Computed values

Sn3Ge5 in P-43m, #215
functional: GGA-PBEsol
formation energy per atom: 0.04 eV/atom

Ag2Sn in I4/mmm, (100) surface, 5.5 Å film
functional: r2SCAN+SOC
remark: doubtful: it includes the strain energy of another functional's geometry
γ_surf: 0.67 J/m2

Ta4Au(001) surface in Fmmm, #69, film thickness 11.3 Å
functional: r²SCAN
γ_surf: 2.53 J/m2

Hf4Cr2CN5 in P-3m1, #164, neutral hafnium antisite on the chromium site, simulation box of 48 atoms
functional: HSE
total magnetic moment per cell: 19.99 μB
largest on-site spin moment: 2.905 μB

CuRhF6 in R-3, #148, rhodium-site aluminum, 1 out of 4
functional: r²SCAN
total magnetic moment per cell: 8 μB
largest on-site spin moment: 1.000 μB

MgCd2Zn2S5 in Imm2
functional: PET-OMAD-S (machine-learned potential)
remark: without LO-TO splitting
highest optical phonon frequency at Γ: 387 cm-1

SrCaNb2O6 in I-42m, Mg substituting for Ca, 1 in 4
functional: r²SCAN
density of states within about 0.4 eV of the Fermi energy: 0.311 states/eV per atom

SnTeS4, 2D slab
functional: HISS+SOC
calculated largest gap near EF: 1.644 eV
calculated energy separation between the highest filled and lowest empty states: 1.644 eV

CaBi2O4 in R-3m, #166
functional: sX-LDA
calculated minimum vertical band gap: 3.319 eV

Al2NP in R3m, (11-20) surface, 5.2 Å film
functional: HSE
ionization potential (IP): 5.73 eV

YRhNiB2C(100) surface in I-4m2, #119, film thickness 3.6 Å
functional: r²SCAN
average nearest-neighbor distance: 1.810 Å
vertical distance between the film's topmost and bottommost nuclei: 2.051 Å
minimum nearest-neighbour distance: 1.475 Å

CoPt7 in Fm-3m, #225
functional: OFR2
net magnetization: 0.45 μ_B/atom

CoPd2Ni(11-20) surface in R3m, #160, film thickness 4.0 Å
functional: PET-OMat-S (machine-learned potential)
γ_surf: 1.74 J/m2

Si6Ge5Sn in Pm, #6, silicon-site boron (site 4 of 6), 1 out of 24
functional: r2SCAN+SOC
remark: doubtful: it includes the strain energy of another functional's geometry
substitution energy: 0.84 eV

YSc4In3N8 in C2/m, #12
functional: HSE
calculated largest gap near EF: 2.131 eV
calculated energy separation between the highest filled and lowest empty states: 2.131 eV

CdGe2O5 in P-1, #2
functional: HSE
unit-cell parameter a: 5.367 Å
cell length b: 5.531 Å
lattice constant c: 6.959 Å
ρ: 6.194 g/cc
average nearest-neighbor distance: 1.829 Å
minimum nearest-neighbour distance: 1.745 Å